* an extra O atom in amorphous Mo2C, mean over cells: r²SCAN (remark: not checked against measurements; a most stable site has a host atom moved to another place, and a lower one may have been missed; a learned potential made the glass) zero-point correction to the solution energy at the most stable site (from triplet O2 gas) 0.04 eV, quantum zero-point correction to the diffusion activation energy -0.01 eV